DFT results

With r²SCAN, we obtain for KVTe<sub>2</sub>O<sub>8</sub> (#12) a ⟨d⟩ from the Te site to its 4 NNs of 1.890 Å.